Task: estimate the rVV10 result for HfMoS2Te2 (space group P-3m1).
Answer: density 6.569 g/cm³, mean distance to the nearest neighbour 2.705 Å, lattice constant a 3.768 Å, lattice constant c 12.21 Å and mean distance from the Mo site to its 6 nearest neighbours 2.527 Å